Simulation summary

formula	symmetry	system	functional	result	experiment
trivanadium silicide (V3Si)	#86	ISPIN = 1	DFT (r2SCAN)	mass per unit volume 5.63 g/cm³; energy of cohesion 5.05 eV/atom; electronic DOS g(EF) 0.768 per eV per atom	V3Si (cubic, Pm-3n): density = 5.74 g/cm³
In2AsTe3	#71	-	r²SCAN+rVV10	mass per unit volume 6.72 g/cm³; E_hull (compound itself excluded from the hull) 149 meV atom⁻¹; energy of cohesion 2.84 eV/atom; electronic DOS g(EF) 0.48 per eV per atom	-
Sr3Sn4Bi	I4/mcm	-	r²SCAN+rVV10	mass per unit volume 6.16 g/cm³; E_hull (compound itself excluded from the hull) -1 meV atom⁻¹; energy of cohesion 3.51 eV/atom; electronic DOS g(EF) 0.53 per eV per atom	-
Sr7Mg16NiO24	#1	-	PBE0	mass per unit volume 4.12 g/cm³; E_hull (compound itself excluded from the hull) 115 meV atom⁻¹	-
NaLiTiF6	#163	-	DFT (r2SCAN)	mass per unit volume 2.90 g/cm³; energy of cohesion 4.88 eV/atom	-
Sc2Pt3Si5	#36	-	DFT (r2SCAN)	mass per unit volume 8.59 g/cm³; E_hull (compound itself excluded from the hull) 46 meV atom⁻¹; energy of cohesion 5.71 eV/atom; electronic DOS g(EF) 0.16 per eV per atom	-
calcium pyrovanadate (Ca2V2O7)	#14	-	DFT (r2SCAN)	mass per unit volume 3.08 g/cm³; E_hull (compound itself excluded from the hull) 44 meV atom⁻¹; energy of cohesion 6.01 eV/atom	-
RbTlSe3	#36	-	DFT (r2SCAN)	mass per unit volume 5.42 g/cm³; E_hull (compound itself excluded from the hull) 31 meV atom⁻¹; energy of cohesion 2.70 eV/atom	-
ordered Hf0.25Ti0.75N	#65	-	r²SCAN+rVV10	mass per unit volume 7.84 g/cm³; E_hull (compound itself excluded from the hull) 32 meV atom⁻¹; energy of cohesion 7.07 eV/atom; electronic DOS g(EF) 0.41 per eV per atom	-
CaGa2O4	P21/c	-	DFT (r2SCAN)	mass per unit volume 4.37 g/cm³; E_hull (compound itself excluded from the hull) 1 meV atom⁻¹; energy of cohesion 5.19 eV/atom	-
VMoO2	Pc	-	r²SCAN+U	mass per unit volume 5.89 g/cm³; E_hull (compound itself excluded from the hull) 243 meV atom⁻¹	-
Au2CdIn2	#194	-	DFT (r2SCAN)	mass per unit volume 10.57 g/cm³; E_hull (compound itself excluded from the hull) 27 meV atom⁻¹; energy of cohesion 2.79 eV/atom; electronic DOS g(EF) 0.36 per eV per atom	-
AgCuCdGeSe4	#82	-	r²SCAN+rVV10	mass per unit volume 5.75 g/cm³; E_hull (compound itself excluded from the hull) 13 meV atom⁻¹; energy of cohesion 3.31 eV/atom	-
Bi12CuIn3O28	#5	-	DFT (r2SCAN)	mass per unit volume 8.80 g/cm³; E_hull (compound itself excluded from the hull) 61 meV atom⁻¹; energy of cohesion 3.88 eV/atom	-
TbAuGa2	#63	-	DFT (r2SCAN)	mass per unit volume 10.79 g/cm³; E_hull (compound itself excluded from the hull) 0 meV atom⁻¹; electronic DOS g(EF) 0.36 per eV per atom	-
Mg(SH)I	#31	ISPIN = 1	r²SCAN+rVV10	mass per unit volume 3.53 g/cm³; energy of cohesion 3.10 eV/atom	-
Sr3Hf2O7	#36	-	DFT (r2SCAN)	mass per unit volume 6.95 g/cm³; E_hull (compound itself excluded from the hull) 6 meV atom⁻¹; energy of cohesion 6.70 eV/atom	-
monazite-type praseodymium vanadate	-	-	DFT (r2SCAN)	mass per unit volume 5.20 g/cm³; E_hull (compound itself excluded from the hull) 22 meV atom⁻¹	PrVO4 (I41/amd): density = 4820 kg/m³
NiAgBi2	#164	-	r²SCAN+rVV10	mass per unit volume 10.96 g/cm³; E_hull (compound itself excluded from the hull) 40 meV atom⁻¹; energy of cohesion 3.26 eV/atom; electronic DOS g(EF) 0.36 per eV per atom	-
Tb4P3	#166	-	r²SCAN+D4	mass per unit volume 6.87 g/cm³; E_hull (compound itself excluded from the hull) 25 meV atom⁻¹; electronic DOS g(EF) 0.26 per eV per atom	-
FeCo8	#139	-	DFT (r2SCAN)	mass per unit volume 8.94 g/cm³; energy of cohesion 4.70 eV/atom; electronic DOS g(EF) 0.71 per eV per atom	-
Nb3Mo7	C2/m	-	DFT (r2SCAN)	mass per unit volume 9.71 g/cm³; E_hull (compound itself excluded from the hull) 6 meV atom⁻¹; energy of cohesion 5.97 eV/atom; electronic DOS g(EF) 0.47 per eV per atom	-
HfMnPt6	#225	-	DFT (r2SCAN)	mass per unit volume 18.69 g/cm³; E_hull (compound itself excluded from the hull) 18 meV atom⁻¹; energy of cohesion 6.29 eV/atom; electronic DOS g(EF) 0.65 per eV per atom	-
Tl2TiS3	#15	-	r²SCAN+rVV10	mass per unit volume 5.97 g/cm³; E_hull (compound itself excluded from the hull) 21 meV atom⁻¹; energy of cohesion 4.12 eV/atom	-
TcPt2	#71	-	DFT (r2SCAN)	mass per unit volume 18.29 g/cm³; E_hull (compound itself excluded from the hull) 27 meV atom⁻¹; energy of cohesion 6.05 eV/atom; electronic DOS g(EF) 0.72 per eV per atom	-
Sr2Mg2As3	C2/m	-	DFT (r2SCAN)	mass per unit volume 4.09 g/cm³; E_hull (compound itself excluded from the hull) 29 meV atom⁻¹; energy of cohesion 3.40 eV/atom	-
AlB2-type vanadium diboride	-	-	DFT (r2SCAN)	mass per unit volume 5.18 g/cm³; E_hull (compound itself excluded from the hull) -61 meV atom⁻¹; energy of cohesion 6.46 eV/atom; electronic DOS g(EF) 0.39 per eV per atom	density = 5.07 g/cm³ (hexagonal, theoretical density), cohesive energy = 6.43 eV per atom (hexagonal, atomization energy from thermochemical data at 298 K)
CaZnO2	#62	-	r²SCAN+rVV10	mass per unit volume 4.86 g/cm³; E_hull (compound itself excluded from the hull) 24 meV atom⁻¹; energy of cohesion 4.85 eV/atom	-
Tm3S4	Cmmm	-	DFT (r2SCAN)	mass per unit volume 6.65 g/cm³; E_hull (compound itself excluded from the hull) 2 meV atom⁻¹; electronic DOS g(EF) 0.21 per eV per atom	-
schafarzikite-type MgSb2O4	-	-	DFT (r2SCAN)	mass per unit volume 5.11 g/cm³; E_hull (compound itself excluded from the hull) -53 meV atom⁻¹; energy of cohesion 4.51 eV/atom	density = 5.09 g/cm³
zinc blende copper monobromide	-	-	r²SCAN+rVV10	mass per unit volume 5.38 g/cm³; E_hull (compound itself excluded from the hull) 52 meV atom⁻¹; energy of cohesion 3.11 eV/atom	density = 5.17 g/cm³ (zincblende), cohesive energy = 134.8 kcal/mol (298 K)
Sc3Ir4Al	#47	-	DFT (r2SCAN)	mass per unit volume 12.27 g/cm³; E_hull (compound itself excluded from the hull) 26 meV atom⁻¹; energy of cohesion 6.60 eV/atom; electronic DOS g(EF) 0.09 per eV per atom	-